DFT-PBEsol run on YSc3Al3N7 (R3m) finished: formation energy = -1.63 eV/atom
PET-OMat-S+D3(BJ) (machine-learned potential) run on Mg4SSeTe2 (P-42m) finished: formation energy = -1.06 eV/atom
BLYP run on silver(I) orthoborate (R-3c) (remark: doubtful: it includes the strain energy of another functional's geometry) finished: formation energy = -1.06 eV/atom
DFT (r2SCAN) run on PtAg (P4/mmm) (remark: doubtful: it includes the strain energy of another functional's geometry) finished: formation energy = 0.01 eV/atom
SevenNet-l3i5 (machine-learned potential) run on Zr3SiO8 (Amm2) finished: formation energy = -2.95 eV/atom
PET-OMAD-S (machine-learned potential) run on Pt2SnSi (Pmc2_1) finished: formation energy = -0.56 eV/atom
DFT-PBE run on In2AlSb3 (P-3m1) (remark: doubtful: it includes the strain energy of another functional's geometry) finished: formation energy = 0.03 eV/atom
PBE+D3(BJ) run on SiPbN2F2 (Cmmm) finished: formation energy = -0.81 eV/atom
AM05 run on HfTaNb2N4 (P3m1) (remark: doubtful: it includes the strain energy of another functional's geometry) finished: formation energy = -1.36 eV/atom
LAK run on CoNiSi4 (P4/mmm) finished: formation energy = -0.23 eV/atom
PBE+D3(BJ) run on InGaSe2 (P-6m2) finished: formation energy = -0.50 eV/atom
DFT-PBE run on RuAg (P4/mmm) finished: formation energy = 0.66 eV/atom
DFT (LDA) run on bismuth sesquioxide (Fd-3m) (remark: doubtful: it includes the strain energy of another functional's geometry) finished: formation energy = -1.41 eV/atom; vs experiment: Bi2O3 (monoclinic, P21/c): formation enthalpy = -574 kJ/mol (298 K)
DFT-PBEsol run on TiNbCo4Al2 (P4/mmm) (remark: doubtful: it includes the strain energy of another functional's geometry) finished: formation energy = -0.53 eV/atom
DFT-PBEsol run on Nb2CSi (R-3m) finished: formation energy = -0.49 eV/atom
DFT-PBEsol run on Zr3TiS8 (I-42m) finished: formation energy = -1.33 eV/atom
DFT (r2SCAN) run on Sc3Al (P63/mmc) (remark: doubtful: it includes the strain energy of another functional's geometry) finished: formation energy = -0.30 eV/atom
MACE-MPA-0 (machine-learned potential) run on SnTaSe4 (P-3m1) (remark: doubtful: it includes the strain energy of another functional's geometry) finished: formation energy = -0.40 eV/atom
PET-MAD-S 1.6 (machine-learned potential) run on TaNb5AsP5 (Cm) finished: formation energy = -1.04 eV/atom
DFT-PBE run on Nb5Ni4Si4 (I4/m) finished: formation energy = -0.66 eV/atom
DFT-PBEsol run on Sn3Ge2C (Imm2) finished: formation energy = 0.37 eV/atom
vdW-DF run on WReSe3Te (P3m1) (remark: doubtful: it includes the strain energy of another functional's geometry) finished: formation energy = 0.03 eV/atom
PBE+D3(BJ) run on Zr3S4Se2 (P-3m1) finished: formation energy = -1.56 eV/atom
DFT (r2SCAN) run on GeMgO2 (P21/m) finished: formation energy = -1.88 eV/atom
PET-OMat-S (machine-learned potential) run on CuNi3Sn2Bi (Cm) finished: formation energy = -0.03 eV/atom
DFT-PBE run on Bi2LuAlO6 (R3) finished: formation energy = -2.14 eV/atom
DFT-PBE run on Cu3NF3 (Pm-3m) finished: formation energy = -0.60 eV/atom
DFT (LDA) run on NbMoSe4 (P-6m2) (remark: doubtful: it includes the strain energy of another functional's geometry) finished: formation energy = -0.80 eV/atom
SevenNet-l3i5+D3(BJ) (machine-learned potential) run on hafnium(IV) chloride (P2/c) finished: formation energy = -1.96 eV/atom; vs experiment: formation enthalpy = -991.9 kJ/mol, or -2.056 eV/atom (298 K)
PBE+D3(BJ) run on W3MoSe2Te6 (Pm) finished: formation energy = -0.23 eV/atom
MACE-MPA-0 (machine-learned potential) run on Fe3IrNi2B6 (Amm2) finished: formation energy = -0.22 eV/atom
DFT-PBEsol run on GaInO3 (C2/m) finished: formation energy = -1.69 eV/atom